First-principles data

With r²SCAN+D3(BJ)-ATM, we obtain for Ca<sub>4</sub>AlSn<sub>3</sub> in C2/c a density of states within about 0.4 eV of the Fermi level of 0.237 states/eV per atom.
With PBEsol, we obtain for Zr<sub>2</sub>V<sub>3</sub>Al in R-3m a formation energy of -0.11 eV per atom.
Calculations on Ti<sub>3</sub>Ir<sub>2</sub>Pt in P4/mmm with r2SCAN yield a formation energy of -0.95 eV per atom.
With SOGGA11, we obtain for ordered BeMg<sub>0.5</sub>Zn<sub>2.5</sub>S<sub>4</sub> in Amm2 a formation energy of -0.80 eV per atom.